Q: What does r²SCAN give for Mn3Co3Ga2 (Pmmm)?
A: The magnetic moment is 1.9 μB/atom.

Task: estimate the phonons at Γ and the response to a field (r2SCAN) result for Be2SnSiSb4 (I-4).
Answer: static permittivity, as AMSET was given it 13.9 and polar phonon's effective energy 20 meV

Task: estimate the r2SCAN+rVV10 result for Th$_5$SbTe$_4$ (I4/m).
Answer: volume 31 Å³/atom

Task: estimate the r2SCAN with the coupling to phonons result for TiSc$_4$N$_4$ (I4/m).
Answer: Sommerfeld coefficient γ in r2SCAN, with any correction for spin-orbit coupling 7.28 mJ/(mol K²)

Task: estimate the r²SCAN result for Sc$_5$Si$_6$ (Cmmm).
Answer: bulk modulus 106 GPa

Q: What does r²SCAN give for AgCu$_5$ (P4/mmm)?
A: The product of λ and the phonons' mean square energy in r2SCAN, with any correction for spin-orbit coupling is 50 meV² and the logarithmic mean energy of the phonons that couple in r2SCAN, with any correction for spin-orbit coupling is 15.2 meV.

Q: What does r2SCAN, for the best-conducting or the mean polarisation give for Al$_3$Ni$_{12}$Mg (P4/mmm) (remark: above a zero of ε1 at 0.60 eV that is too damped to count)?
A: The energy of the lowest plasmon for the best-conducting or the mean polarisation is 13.73 eV.

Task: estimate the r2SCAN0 result for Ba2ZnWO6 (Fm-3m).
Answer: theoretical band gap 5.7 eV

Q: What does r²SCAN give for YMoB4 (Pbam)?
A: The electronic permittivity by r2SCAN is 30.20.

Q: What does strained cells' levels (r2SCAN, without spin-orbit coupling) give for Sn$_3$RbAs$_3$ (Pnma) (temperature: 900, bands: hse06, carriers: holes, doping: 19)?
A: The holes' deformation potential is 2.0 eV.

Task: estimate the PBEsol result for Ir$_2$Sc$_7$Te$_2$ (Imm2).
Answer: density 6.75 g/cm³, energy above competing phases 9 meV/atom and states at Fermi level 0.76 per eV per atom

Task: estimate the r2SCAN+rVV10 result for Sc$_4$Sb$_3$Te (Cmmm).
Answer: formation energy -1.2 eV/atom

Q: What does r²SCAN give for NbPd6Au (P4/mmm)?
A: The formation energy is -0.3 eV/atom.

Q: What does r2SCAN+U give for V$_{11}$NiO$_{18}$ (P1)?
A: The theoretical band gap is 0.0 eV.

Q: What does HSE06 give for TlSbF$_6$ (R-3m)?
A: The theoretical least direct gap is 5.66 eV.

Task: estimate the r²SCAN result for a (100) slab of Sn$_5$Pt$_3$Ca$_2$ (Cmc2$_1$).
Answer: work function 4.1 eV

Task: estimate the r²SCAN result for Be$_2$GeSiN$_4$ (I-4).
Answer: formation energy -1.1 eV/atom

Task: estimate the G0W0 from PBEsol result for Na$_2$N$_2$F (R-3m) (start: PBEsol).
Answer: quasiparticle weight Z at the Fermi level by G0W0 from PBEsol 0.474, narrowing of the bands at the Fermi level by G0W0 from PBEsol 10 % and occupied bandwidth by G0W0 from PBEsol 0.53 eV

Q: What does r2SCAN+D4 give for Sb2Se (P-3m1)?
A: The formation energy is -0.1 eV/atom.

Q: What does r²SCAN give for RuRe (P-6m2)?
A: The density is 16.95 g/cm³, the energy above competing phases is 15 meV/atom, the cohesive energy is 7.00 eV/atom and the states at Fermi level is 0.71 per eV per atom.

Q: What does a calculation of effective masses (r2SCAN on HSE06's structure, without spin-orbit coupling) give for ZnMg$_3$S$_4$ (Pmn2$_1$)?
A: The distance from the electrons' edge to the other spin's is 0.00 eV, the electrons' distance to the next band at their edge is 0.99 eV, the holes' least distance to the next band, among the states near their edge is 0.00 eV, the hole mass in the lightest direction is 0.66 mₑ, the hole mass in the heaviest direction is 2.65 mₑ and the distance from the holes' edge to the other spin's is 0.00 eV.

Q: What does r²SCAN give for HgBaS$_2$ (Pmc2$_1$)?
A: The magnetic moment is 0.0 μB/atom.

Q: What does HSE06 give for Dy$_2$TeS$_2$ (Immm) (remark: 4f moments left out)?
A: The magnetic moment is 0.0 μB/atom.

Q: What does G0W0 from r2SCAN, with spin-orbit coupling where it matters, at 300 K give for MgAl2GeN4 (I-42m)?
A: The density-of-states mass of the holes by G0W0 is 4.66 mₑ.

Task: estimate the AMSET (on r2SCAN's bands) result for Ge$_2$WO$_5$ (P2$_1$/c).
Answer: mobility of electrons in the photodiode 1.9 cm²/(V s) and mobility of holes in the photodiode 2.1 cm²/(V s)

Q: What does r2SCAN+rVV10 give for Ti$_4$CO$_5$ (C2/m)?
A: The width of the hyperbolic range of photon energy is 0.17 eV, the chroma C* is 7, the lightness L* is 49, the redness a* is 6, the yellowness b* is -3 and the least plasma energy over polarisations is 1.47 eV.

Q: What does r²SCAN give for AgY$_3$N (Imma)?
A: The theoretical band gap is 0.0 eV.

Task: estimate the derived from first-order quasi-harmonic phonons in HSE06 (with r2SCAN's k-mesh correction) result for YbBr$_2$ (Pbcn).
Answer: mismatch between 17 × 10⁻⁶/K and the mean linear thermal expansion at 300 K by HSE06 1.17 10⁻⁶/K

Q: What does BSE on r2SCAN give for SmPrS$_3$ (Pnma)?
A: The linear dichroism of the S K edge is 0.08 Mb and the depth of the S K edge's first peak under the conduction band by the Bethe-Salpeter equation is -3.3 eV.

Q: What does r²SCAN give for In$_2$Ca (P6$_3$/mmc)?
A: The magnetic moment is 0.0 μB/atom.

Task: estimate the r²SCAN result for Ho3Pt7Ge4 (C2/m).
Answer: density 14.52 g/cm³, energy above competing phases 9 meV/atom and states at Fermi level 0.39 per eV per atom

Task: estimate the Meep, on r2SCAN result for In$_2$IrRh (Fm-3m).
Answer: contrast of the mask's dense lines 98.4 % and mask's difference in best focus between two pitches 6.3 nm